LDA predicts that Mg4AuCu2Ga (R-3m) (remark: doubtful: it includes the strain energy of another functional's geometry) has a formation energy from the elements of -0.23 eV atom⁻¹.

RPA@PBEsol predicts that ZrRhPdCo (Pmmm) (remark: doubtful: it includes the strain energy of another functional's geometry) has a formation energy from the elements of -0.55 eV atom⁻¹.

SG4 gives CdCuTiSe4 (I-4) a formation energy from the elements of -0.43 eV atom⁻¹.

Experimentally, SnSe2 (P-3m1) has a formation enthalpy of -121.34 kJ/mol. r2SCAN predicts that tin(IV) selenide (Fd-3m) has a formation energy from the elements of -0.42 eV atom⁻¹.

HSE06 gives In2F3 (C2/m) a formation energy from the elements of -2.11 eV atom⁻¹.

PET-OMAD-S (machine-learned potential) predicts that In2Ga3As3Sb2 (R3m) has a formation energy from the elements of -0.15 eV atom⁻¹.

PBEsol gives Mn6Al5Ge (Cmmm) a formation energy from the elements of -0.20 eV atom⁻¹.

BEEF-vdW predicts that Hf6P3Se4S2 (C2/m) has a formation energy from the elements of -1.35 eV atom⁻¹.

HSE06 predicts that Sc2NaAgTe4 (Ima2) has a formation energy from the elements of -1.10 eV atom⁻¹.

SG4 gives BeMg3S2Te2 (R3m) a formation energy from the elements of -0.88 eV atom⁻¹.

HSE06 predicts that Cd2HgSSe2 (P-3m1) (remark: doubtful: it includes the strain energy of another functional's geometry) has a formation energy from the elements of -0.41 eV atom⁻¹.

r2SCAN gives Ca2FeRu3Si2P2 (Ima2) a formation energy from the elements of -0.82 eV atom⁻¹.

PET-OMat-S (machine-learned potential) gives CdZnTe2 (Aem2) a formation energy from the elements of -0.46 eV atom⁻¹.

LDA predicts that Cd5Hg3S8 (P3m1) (P3m1 ordering, 25% unlike pairs) has a formation energy from the elements of -0.51 eV atom⁻¹.

r²SCAN+rVV10 gives CaLa3Ni2Si2 (P1) (remark: doubtful: it includes the strain energy of another functional's geometry) a formation energy from the elements of -0.54 eV atom⁻¹.

PBEsol gives MgCeNi2P2 (P-3m1) a formation energy from the elements of -0.95 eV atom⁻¹.

r²SCAN+SOC gives V4TaC5 (I4/m) a formation energy from the elements of -0.59 eV atom⁻¹.

r2SCAN predicts that Ta6NbMo5 (Immm) has a formation energy from the elements of -0.16 eV atom⁻¹.

RPA@r²SCAN predicts that NbRuN (P4/nmm) has a formation energy from the elements of -0.62 eV atom⁻¹.

PBEsol gives PbNb6O16 (Amm2) a formation energy from the elements of -2.59 eV atom⁻¹.

PBEsol gives Mn2FeInN (P4/mmm) (remark: doubtful) a formation energy from the elements of -0.22 eV atom⁻¹.

RPA@r²SCAN gives Ti2V2SiGe (I4mm) a formation energy from the elements of -0.62 eV atom⁻¹.

PBEsol gives TiRuCo2Si5 (P3m1) a formation energy from the elements of -0.52 eV atom⁻¹.

MACE-MPA-0 (machine-learned potential) gives CuBi2PtO6 (R3) a formation energy from the elements of -1.01 eV atom⁻¹.